First-principles data

We ran PET-OMat-S (machine-learned potential) on TaCoCu (space group Cmcm, No. 63) and found that its shear modulus (Hill average) is 71.85 GPa, its Young's modulus (Hill average) is 191.2 GPa, its Poisson's ratio (Hill average) is 0.331, its longitudinal speed of sound in a polycrystal is 4.726 km/s, its transverse speed of sound in a polycrystal is 2.376 km/s and its elastic Debye temperature is 335.7 K.
We ran SCAN on ScIn2AlO6 (space group R3, No. 146) and found that its calculated band gap is 3.15 eV.
We ran PET-OMat-S (machine-learned potential) on ordered Sn0.3Ge0.4Si0.3 (space group R3m, No. 160) (+3.6% shear, axes [1-100] and [0001]) and found that its energy relative to the unstrained cell is 3.288 meV/atom and its shear stress is 1.095 GPa.
When LiMgGa2Ge2 (space group P3m1, No. 156) (+6.75% shear, axes [0001] and [1-100]) is calculated with AM05, the density of states within about 0.2 eV of the Fermi level is 0.294 states/eV per atom, the energy relative to the unstrained cell is 7.389 meV/atom and the shear stress is 1.922 GPa.
We ran PBE on HfZrGe2O8 (space group C2/m) and found that its shortest distance from Hf to its first shell of neighbours is 2.055 Å and its longest distance from Hf to its first shell of neighbours is 2.115 Å.
We ran PBEsol on K2BiNbO6 (space group Fm-3m, No. 225) and found that its energy of formation is -1.91 eV per atom.
When HfTe2 (space group P-3m1, No. 164) ((0001)-plane biaxial strain: +1%) is calculated with PBE+D3(BJ), the strain normal to the (0001) plane is -0.423 %.
We ran PBEsol on Sc2Ni2SnSe (space group R3m, No. 160) (remark: doubtful) and found that its density of states within about 0.2 eV of the Fermi level is 0.103 states/eV per atom.
When CrMn2ScN (space group P4/mmm) is calculated with LDA, the volume is 11.0 Å³ per atom.
When B4AsPN2 (space group P-42m, No. 111) is calculated with PET-OMAD-S (machine-learned potential), the lowest optical phonon at the zone centre (negative if imaginary) is 273.6 cm⁻¹.
We ran EAM (force field) on Mo2PtAg (space group Pmm2) (-2% uniaxial strain along [001]) and found that its volume is 16.6 Å³ per atom.
When Hf3NbO8 (space group Pm-3m, No. 221) ((001)-plane biaxial strain: +1.5%) is calculated with PBEsol, the volume is 10.7 Å³ per atom.
We ran LDA on In2PN (space group P-4m2) (remark: without LO-TO splitting) and found that its top optical phonon is 449 cm⁻¹.
When a two-dimensional (2D) nanosheet of ordered Ge0.5Sn0.5Se2 is calculated with PBE, the electron affinity is 5.55 eV.
When cubic Rb2MnF6 ((111)-plane biaxial strain: -0.8%) is calculated with HSEsol, the largest spin moment on one atom is 2.894 μB.
We ran PBEsol on a sheet of Ga2SeS (+1% biaxial strain in its plane) and found that its energy relative to the unstrained cell is 1.504 meV/atom and its mean in-plane stress, positive in tension is 0.966 N/m.
We ran SevenNet-l3i5 (machine-learned potential) on Sb3AlAs4 (space group Pmm2, No. 25) and found that its lowest optical phonon at the zone centre (negative if imaginary) is 37.95 cm⁻¹.
When Cu6GaPb (space group Pmm2, No. 25) (uniaxial strain ∥ [100]: -2%) is calculated with r²SCAN, the density of states within about 0.2 eV of the Fermi level is 0.278 states/eV per atom.
We ran MACE-MPA-0 (machine-learned potential) on ZnMn5Ir2 (space group Amm2, No. 38) and found that its bulk modulus is 94 GPa.
When AlGa2N3 (space group P-3m1, No. 164) is calculated with r²SCAN, the shear modulus (Hill average) is 179.2 GPa, the Young's modulus (Hill average) is 435.3 GPa, the elastic constant C11 is 549.1 GPa, the elastic constant C12 is 130.1 GPa and the elastic constant C13 is 81.03 GPa.
When Ni2GaSb (space group Pmn21, No. 31) is calculated with r²SCAN, the density of states within about 0.2 eV of the Fermi level is 0.290 states/eV per atom.
When ZrSi7C8 (space group P3m1, No. 156) is calculated with PBEsol, the density is 3.612 g/cm³, the mean distance to the nearest neighbour is 1.910 Å, the lattice constant a is 3.128 Å, the lattice constant c is 20.83 Å and the mean distance from the Zr site to its 4 nearest neighbours is 2.114 Å.
We ran PBE on ordered Al2Mg0.5Zn0.5O4 (space group F-43m, No. 216) ((111)-plane biaxial strain: -2%) and found that its energy relative to the unstrained cell is 10.92 meV/atom and its mean in-plane stress, positive in tension is -8.889 GPa.
When ordered Ga1.5Al0.5O3 (space group Cm, No. 8) is calculated with PBEsol (remark: doubtful), the hole mass (harmonic mean over directions) is 3.175 m_e.